Calculated properties

orthorhombic Ba1 P4 Rh2 (101) surface (space group Fddd, no. 70) by r2SCAN meta-GGA => vacuum work function 3.8 eV
monoclinic Al1 Cl1 Te3 Ti1 (001) surface (space group P2/m, no. 10) by r²SCAN+D4 => vacuum work function 4.9 eV
FeCoB (space group P4/mbm), (211) surface by r2SCAN meta-GGA => vacuum work function 4.9 eV
cubic B1 Co2 Pt6 (111) surface (space group Fm3̄m, no. 225) by r2SCAN meta-GGA => vacuum work function 5.4 eV